Calculated properties

PBE0-D3(BJ)//ωB97X-D3(BJ) run on gaseous IrCl2⁺, quintet, cation of: iridium dichloride finished: triplet energy relative to the quintet (without ZPE) = 0.33 eV
B2GP-PLYP-D3(BJ)//ωB97X-D3(BJ) run on gas-phase dissociative electron attachment e⁻ + EtSH → CH3CHSH⁻ + H, parent molecule: ethanethiol (remark: not checked against measurements) finished: thermochemical threshold at 0 K = 3.44 eV
ωB97M-V//PBE0-D3(BJ) run on gas-phase reaction VCl3(NH2) → VCl3 + NH2 (remark: not checked against measurements; unsure, as CCSD(T) disagrees) finished: bond dissociation enthalpy (BDE) at 298 K = 266.7 kJ mol⁻¹, free energy change ΔG for the reaction at 298 K, 1 bar = 222 kJ mol⁻¹, free energy change ΔG for the reaction at 500 K, 1 bar = 191 kJ mol⁻¹, free energy change ΔG for the reaction at 700 K, 1 bar = 162 kJ mol⁻¹
r2SCAN+rVV10 run on ZnO (wurtzite), Ca content 41.7% of cation sites, stress-free, one quasi-random Zn28Ca20O48 cell (remark: not checked against measurements) finished: lattice parameter a = 3.512 Å, c lattice parameter = 5.069 Å